First-principles data

BaRh₅Ge₃ (Cmcm) by r²SCAN -> ρ_calc 8.99 g cm⁻³, cohesive energy Ec 5.11 eV per atom, density of states at the Fermi energy 0.868 per eV per atom
FeF4 (P-1) by PBE -> ρ_calc 3.06 g cm⁻³, energy above the lowest-energy combination of other phases 20 meV per atom, cohesive energy Ec 3.82 eV per atom
U₃Rh₄Ge₄ (Immm) by PBEsol -> ρ_calc 12.32 g cm⁻³, density of states at the Fermi energy 1.27 per eV per atom
3R-WS2 (R3m) by r²SCAN+D4 -> ρ_calc 7.53 g cm⁻³, energy above the lowest-energy combination of other phases -920 meV per atom [experiment: density = 7.73 g/cm³ (3R)]
Na2Li2PbO4 (C2/m) by r²SCAN -> ρ_calc 5.51 g cm⁻³, cohesive energy Ec 3.78 eV per atom
N₂S₃O₂·H₂O (Cm) by r²SCAN+D4 -> ρ_calc 2.05 g cm⁻³, energy above the lowest-energy combination of other phases 290 meV per atom
PbPt2I6 (P-1) by r²SCAN+rVV10 -> ρ_calc 6.92 g cm⁻³, cohesive energy Ec 2.93 eV per atom
UPd₂Al₃ (P6/mmm) by PBE -> ρ_calc 8.31 g cm⁻³, energy above the lowest-energy combination of other phases 75 meV per atom, cohesive energy Ec 4.58 eV per atom, density of states at the Fermi energy 0.94 per eV per atom
Tl₂CdF₄ (Pbam) by r²SCAN -> ρ_calc 7.58 g cm⁻³, energy above the lowest-energy combination of other phases 18 meV per atom, cohesive energy Ec 3.36 eV per atom
LaRh₂Cu₃ (P6/mmm) by r²SCAN -> ρ_calc 9.27 g cm⁻³, cohesive energy Ec 4.70 eV per atom, density of states at the Fermi energy 0.81 per eV per atom
KAuBi (P6₃/mmc) by r²SCAN -> ρ_calc 7.22 g cm⁻³, energy above the lowest-energy combination of other phases 63 meV per atom, cohesive energy Ec 2.52 eV per atom, density of states at the Fermi energy 0.44 per eV per atom
orthorhombic perovskite LaCrO₃ by r²SCAN -> ρ_calc 6.76 g cm⁻³, energy above the lowest-energy combination of other phases -128 meV per atom, cohesive energy Ec 6.37 eV per atom [experiment: density = 6.74 g/cm³ (perovskite)]